vdW-DF3-opt2 run on Sb2Te2SeS in P-1 finished: formation energy per atom = -0.14 eV per atom
PET-OMat-S (machine-learned potential) run on TiZr7N4 in Imm2 finished: formation energy per atom = -1.29 eV per atom
DFT-PBEsol run on MoTa2Nb in Fm-3m finished: formation energy per atom = -0.08 eV per atom
DFT (LDA) run on PdNb3 in Pm-3n finished: formation energy per atom = -0.18 eV per atom
SevenNet-l3i5 (machine-learned potential) run on NaInAs2O7 in C2 finished: formation energy per atom = -1.45 eV per atom
DFT-PBEsol run on CuY3Se6 in P-1 finished: formation energy per atom = -1.35 eV per atom
DFT (LDA) run on PdTeBr2 in P21/m (remark: doubtful: it includes the strain energy of another functional's geometry) finished: formation energy per atom = -0.61 eV per atom
PET-OMat-S (machine-learned potential) run on NiPtAuTa in I-4m2 finished: formation energy per atom = -0.32 eV per atom